- diffusive transport of hafnium along the Cu(111)/TiN(111) coincidence interface (TiN terminated by Ti), 4:3 surface unit cells, twist angle 30°, in-plane strain in TiN of -2.4% and -2.4%: r²SCAN (remark: this method missed its lab check; an idealized interface; may depend on the cell's width) Hf interstitial(cy) migration barrier along [1̄01] 1.97 eV, Hf interstitial(cy) migration barrier along [12̄1] 1.97 eV